Calculated properties

PdSn6 (P4/mmm) was studied in TPSS (remark: doubtful), where its DOS near E_F (about ±0.2 eV) equals 0.400 states/eV per atom. Within GGA-PBEsol, RhPtCuAl3 (Pmm2) is found to have a DOS near E_F (about ±0.2 eV) of 0.524 states/eV per atom. Within GGA-PBEsol, GaZr3N (Cmcm) (-1% uniaxial strain along [001]) is found to have a DOS near E_F (about ±0.2 eV) of 0.614 states/eV per atom, a ΔE vs. the undeformed cell of 1.265 meV per atom and a uniaxial tensile stress (negative in compression) of -2.408 GPa. MoPd8 (I4/mmm) (+1.5% biaxial strain in the (001) plane) was studied in vdW-DF-cx (remark: doubtful: the average over energy may be far from the value at the Fermi level itself, and can even change the other way), where its DOS near E_F (about ±0.2 eV) equals 0.900 states/eV per atom.